DFT results

[r2SCAN] LaSi2 (I41/amd), interstitial La (remark: this method missed its lab check on diffusion in compounds; its lowest form is La on Si's site plus Si interstitial; a lower path may exist): in-plane migration energy E_m (⊥ c) = 1.06 eV, basal-plane diffusion activation energy Q, E_f + E_m, stoichiometric composition at 300 °C = 8.21 eV, basal-plane migration barrier relative to the lowest metastable state on the path = 0.22 eV, migration energy E_m (∥ c) = 1.26 eV, activation energy for diffusion along c (formation + migration), stoichiometric crystal at 300 °C = 8.40 eV, migration barrier along the c axis relative to the lowest metastable state on the path = 1.10 eV
[r2SCAN] 4H-SiC, vacancy-mediated Te diffusion on the Si sublattice, path: the lowest for long-range travel within one plane, charge +1 (remark: not checked against measurements): activation barrier for hopping = 5.64 eV
[PBEsol] zincite (ZnO), N diffusing interstitially, path: the lowest for long-range travel, charge +1 (remark: not checked against measurements): activation barrier for hopping = 2.62 eV
[HSE06 on r2SCAN geometries] titanium nitride (TiN) (Fm-3m), vacancy-mediated migration of Mo, substitutional on the Ti site, paired with V_Ti (remark: not checked against measurements; a hybrid on so coarse a k-mesh is unreliable in a metal; activation energies built on it missed their lab check): migration barrier in all three dimensions = 4.28 eV, highest saddle-point energy for solute jumps, relative to the most stable solute–vacancy pair = 4.28 eV
[RPBE] Sc vacancy on Al/Sc-terminated C15 Al2Sc(110), most stable termination, unreconstructed (remark: the same calculation in r2SCAN missed its lab check on pure metals' adatoms; this ideal face wouldn't be stable in equilibrium): activation energy for migration along [-110] = 0.97 eV, diffusion activation energy Q = E_f + E_m along [-110], stoichiometric crystal at 300 °C = 1.38 eV
[PBEsol] monoclinic HfO2 (P21/c), Co migration by the interstitial mechanism, path: the lowest for long-range travel within one plane, charge 0 (remark: not checked against measurements): activation barrier for hopping = 2.14 eV
[RPBE] Ru2Al3 intermetallic (I4/mmm), V_{Ru} (remark: the same calculation in r2SCAN missed its lab check on diffusion in compounds; a lower path may exist; uses lower magnetic states in which it wasn't relaxed): migration energy E_m (∥ c) = 6.02 eV, activation energy for diffusion along c (formation + migration), stoichiometric crystal at 300 °C = 7.89 eV
[optB86b-vdW on r2SCAN geometries] titanium carbide (TiC) (Fm-3m), vacancy-mediated migration of W, substitutional on the Ti site, paired with V_Ti (remark: not checked against measurements; a lower, disordered structure isn't counted; a lower path may be missing; activation energies built on it missed their lab check): migration barrier in all three dimensions = 5.24 eV, highest saddle-point energy for solute jumps, relative to the most stable solute–vacancy pair = 5.20 eV
[r2SCAN] molybdenum carbide (MoC) (P-6m2), vacancy-mediated migration of Ru, substitutional on the Mo site, paired with V_Mo (remark: not checked against measurements; activation energies built on it missed their lab check): diffusion barrier along [001] = 3.34 eV, upper-bound activation energy for migration in three dimensions = 3.69 eV, highest saddle-point energy for solute jumps, relative to the most stable solute–vacancy pair = 2.13 eV
[r2SCAN] Ta2AlC (P63/mmc), W migration by the interstitial mechanism (remark: not checked against measurements): in-plane migration barrier, (001) plane = 1.20 eV, upper-bound activation energy for migration in three dimensions = 9.13 eV, highest saddle-point energy along the W diffusion path relative to bulk W = 4.37 eV
[RPBE on r2SCAN geometries] RuTi intermetallic (Pm-3m), Ti vacancy diffusion, native-atom diffusion, not impurity diffusion (remark: not checked against measurements; activation energies built on it missed their lab check): migration barrier in all three dimensions = 2.44 eV
[PBEsol] diffusion of the Al self-interstitial along the (101)[010] symmetric tilt grain boundary in θ-CuAl2 (remark: not checked against measurements; the defect's lowest form includes an antisite, and might come apart; a lower structure of the clean boundary exists): migration energy barrier in the [010] direction = 0.54 eV, migration energy barrier in the [-101] direction = 0.54 eV, excess migration barrier over bulk for the easiest direction = -0.33 eV, migration barrier in the easiest direction minus the bulk's, plus the segregation energy = -1.04 eV
[r2SCAN] surface Ca vacancy on Ca-terminated Al2Ca(111) (C15 structure), surface atoms repositioned to the most stable arrangement identified in the cell of the ideal termination (remark: this method missed its lab check on pure metals' adatoms; this form of the face wouldn't be stable in equilibrium): saddle-point energy for migration relative to the initial site = 0.50 eV
[PBEsol] Si2N2O (Cmc21), Mn migration by the interstitial mechanism, path: the lowest for long-range travel along one line, charge +2 (remark: not checked against measurements): activation barrier for hopping = 0.64 eV, ΔV_m (> 0 if the migration barrier rises under compression) = 9.6 Å³
[r2SCAN] Zr (P6_3/mmc), Ni diffusing interstitially (remark: not checked against measurements; activation energies built on it missed their lab check): migration barrier in all three dimensions = 0.29 eV
[HSE06 on r2SCAN geometries] niobium nitride (NbN) (P-6m2), vacancy-mediated migration of Ru, substitutional on the Nb site, paired with V_Nb (remark: not checked against measurements; a hybrid on so coarse a k-mesh is unreliable in a metal; activation energies built on it missed their lab check): in-plane migration barrier, (001) plane = 2.92 eV
[r2SCAN] vacant Si site on the Ni/Si-terminated (010) facet of NiSi (structure type MnP), unreconstructed surface (remark: this method missed its lab check on pure metals' adatoms; its lowest form is 2 × Si vacancy plus Si on Ni's site plus Ni adatom; a lower form of the defect may exist; this ideal face wouldn't be stable in equilibrium): activation energy for migration along [100] = 0.95 eV, diffusion activation energy Q = E_f + E_m along [100], stoichiometric crystal at 300 °C = 1.64 eV, transition-state energy relative to the unreconstructed defect for migration along [100] = 0.57 eV, barrier height for migration crosswise to [100] = 1.16 eV, activation energy Q for diffusion transverse to [100], formation plus migration, at exact stoichiometry and 300 °C = 1.85 eV, height of the saddle point above the unreconstructed defect for motion across [100] = 0.78 eV
[r2SCAN] Cu (Fm-3m), vacancy-mediated Ru diffusion on the Cu sublattice, path: the lowest for long-range travel: activation barrier for hopping = 1.22 eV
[RPBE] silicon vacancy on the silicon-terminated (100) face of PdSi in the MnP structure, unreconstructed surface (remark: the same calculation in r2SCAN missed its lab check on pure metals' adatoms; another, rearranged cut of this plane is lower; this ideal face wouldn't be stable in equilibrium): activation energy for migration along [010] = 0.41 eV, E_m along [010] (from the lowest metastable state on the path) = 0.30 eV
[r2SCAN+rVV10] diffusion of the Si vacancy along the coincidence interface of C54 TiSi2(001) with two sheets of graphene, matched at 1:4 surface cells, rotated by 0.1°, graphene strained by -2.8% and -3.4%, with a the shortest axis and c the longest (remark: the same calculation in r2SCAN missed its lab check; an idealized interface): migration energy barrier in the [110] direction = 1.10 eV, E_m (in-plane, ⊥ [110]) = 1.10 eV, excess migration barrier over bulk for the easiest direction = 0.69 eV, migration barrier in the easiest direction minus the bulk's, plus the segregation energy = -1.29 eV
[RPBE] diffusion of the Al self-interstitial in bulk NiAl (remark: the same calculation in r2SCAN missed its lab check; the defect's lowest form includes an antisite, and might come apart): barrier to migration = 0.29 eV
[r2SCAN] Cu3Al intermetallic (Pmmn), complex of one Cu atom on an Al site and one Al vacancy, in the setting with a < b (remark: this method missed its lab check on diffusion in compounds; its lowest form is Cu vacancy plus 2 × Cu on Al's site): E_m (∥ a) = 0.98 eV, diffusion activation energy Q along the a axis, defect formation plus migration, stoichiometric composition at 300 °C = 2.64 eV, activation energy for a-axis migration, measured from the lowest-lying metastable configuration on the path = 0.85 eV, activated-state energy for defect transport in the a direction, measured from the unreconstructed structure = 0.80 eV, migration barrier along b = 0.98 eV, Q_b (formation plus migration), stoichiometric composition at 300 °C = 2.64 eV
[PBEsol on r2SCAN geometries] molybdenum silicide (MoSi2) (I4/mmm), Al diffusing interstitially (remark: not checked against measurements): in-plane migration barrier, (001) plane = 0.93 eV, upper-bound activation energy for migration in three dimensions = 3.41 eV
[RPBE] single Ir adatom on the fcc Ir (100) surface, unreconstructed surface (remark: the same calculation in r2SCAN missed its lab check): saddle-point energy for migration relative to the initial site = 0.50 eV, activation energy of diffusion, formation plus migration = 1.17 eV